Crystal	Symmetry	System	Functional	Result
GaAlN2	Pmn21	+3% biaxial strain in (100), no Poisson relaxation	GLLB-SC	CBM effective mass 0.25 m0
YLuF6	P2/m	-	PBE	calculated E_gap 7.09 eV